- nickel copper zinc silicide Ni<sub>2</sub>CuZn<sub>2</sub>Si (P4/mmm): PBEsol formation energy -0.34 eV per atom
- CsGe<sub>6</sub>Nb<sub>24</sub>Te<sub>24</sub> (P4/m): r²SCAN+rVV10 bulk modulus 26 GPa
- Cs2Au3 (Cmce): r²SCAN+rVV10 volume 30.9 Å³ per atom
- lithium yttrium copper oxide LiY<sub>7</sub>Cu<sub>16</sub>O<sub>32</sub> (P1): HSE06 formation energy -1.57 eV per atom
- RuIr<sub>3</sub>Sn<sub>8</sub> intermetallic (Pm-3m), (111)-oriented surface: r2SCAN work function 4.48 eV
- CaTi2Nb4N10 (P21/m): r2SCAN volume 12.0 Å³ per atom
- CsCu2Sb (C2/m): vdW-DF3-opt2 computed band gap 0.00 eV
- RbTaTeO<sub>6</sub> (Imma), neutral O monovacancy: HSE06 change of the net moment by a vacancy 0.00 μB
- lead uranium oxide Pb<sub>2</sub>U<sub>3</sub>O<sub>11</sub> (Cm): DD-r²SCANH with spin-orbit coupling computed band gap 3.57 eV
- strontium arsenide SrAs (Immm): HSE06 computed least direct gap 1.20 eV, computed band gap with spin-orbit coupling 0.40 eV
- LiMg2AsI2 (P-3m1): r²SCAN+rVV10 volume 27.9 Å³ per atom
- Na<sub>2</sub>ScSbSe<sub>4</sub> (R-3m): HSE06 computed band gap 1.47 eV
- bismuth monoselenide (BiSe) (Cmcm), (151)-oriented surface: r²SCAN+D4 surface energy 0.14 J/m²
- ZnHfSiO<sub>4</sub>F<sub>2</sub> (Pna2<sub>1</sub>): r2SCAN volume 11.8 Å³ per atom
- Ta<sub>8</sub>SeS (C2/m): r2SCAN formation energy -0.31 eV per atom
- sodium thorium iridium silicide Na<sub>2</sub>Th<sub>2</sub>Ir<sub>5</sub>Si<sub>5</sub> (P4/nmm), (001)-oriented surface: r²SCAN+rVV10 surface energy 0.33 J/m²